Computed values

Compound; System; Method; Remark; O 1s XPS binding energy shift vs. the mean over O atoms in the defect-free film [eV]
amorphous Ga-Zn oxide (Ga:Zn = 1:2); "O atom (neighbours Ga at 1.83 Å (which has 4 O), Zn at 1.91 Å (4 O), Zn at 1.95 Å (4 O); 3.77 Å from the defect) at an O vacancy holding one H (charge -1; as H on metal; the missing O was bonded to 4 Zn; nearest metals Zn at 1.8 Å, Zn at 1.8 Å, Zn at 2.0 Å, Zn at 2.2 Å and Ga at 3.1 Å)"; LAK ΔSCF on r2SCAN geometries; "not checked against measurements; a learned potential made the glass; it may ionize in a larger cell; metals trap two of the electrons, and in HSE06 such forms are almost never as stable as charge +1; without the cell's charged background, about 0.2 eV higher per unit of positive charge"; -0.66